Simulation summary

Formula	Space group	Case	Method	Remark	Substitutional energy [eV]
NbSr₂O₄	I4/mmm	point defect In_Nb, site fraction 1/5	DFT (r2SCAN)	-	1.9
ilmenite-type zinc metatitanate	-	point defect Hg_Zn, site fraction 1/8	r2SCAN+D3(BJ)-ATM	-	3.3
laitakarite (Bi₄Se₃)	R3̄m	point defect Au_Bi (3-fold site), site fraction 1/16	HSE06+D3(BJ)	doubtful: it includes the strain energy of another functional's geometry	1.4
Pt2PdSi4	R-3m	Ag substituting for Pt, 1 in 8	DFT (PBEsol)	-	2.6
Rh₇Ir	Fm3̄m	point defect Ni_Ir, site fraction 1/4	DFT (r2SCAN)	-	0.2
Nb₄TiC₄	I4/m	point defect Si_C, site fraction 1/16	SevenNet-l3i5 (machine-learned potential)	-	1.9
RhAlCl6	-	Co substituting for Rh in a sheet, 1 in 4	GAM	doubtful: it includes the strain energy of another functional's geometry	0.9
PbCaBa	Pnma	point defect Sn_Pb, site fraction 1/8	DFT (PBEsol)	-	-0.3
Nb₃S₄	P6₃/m	point defect Te_S (6-fold site), site fraction 1/16	PET-OMat-S (machine-learned potential)	-	2.2
Cd7ZnS8	Amm2	Ga substituting for Cd (site 2 of 5), 1 in 14	DFT (r2SCAN)	-	1.0
Ru₂Ba₃NaO₉	P3̄m1	point defect Ca_Ba (site 1 of 2), site fraction 1/6	vdW-DF	doubtful: it includes the strain energy of another functional's geometry	0.7
CuAl2-type NiTa₂	-	point defect Ti_Ni, site fraction 1/8	hybrid DFT (HSE06)	-	1.8
Ga₂RuHf₆	P6̄2m	point defect Pb_Ga, site fraction 1/6	hybrid DFT (HSE06)	-	0.6
Mn₄WNb	F4̄3m	point defect Zr_W, site fraction 1/4	hybrid DFT (HSE06)	doubtful	-2.3
ZnNiCu₂Te₄	I4̄2m	point defect P_Te, site fraction 1/16	MS0	doubtful: it includes the strain energy of another functional's geometry	0.9
AlB2-type TaB2	P6/mmm	Se substituting for B, 1 in 16	MS2	doubtful: it includes the strain energy of another functional's geometry	7.8